Fe2Mn3Ni3 (space group Pmmm) / PBEsol (remark: doubtful) / density of electronic states g(E) within roughly 0.2 eV on either side of the Fermi level: 1.054 states/eV per atom / near-EF spin polarization: 25.90 % / maximum site-projected spin moment: 2.131 Bohr magnetons
Ga4PAs2Sb (space group Amm2, No. 38) / PET-OMat-S (machine-learned potential) / Debye temperature ΘD from the average sound velocity: 307.8 K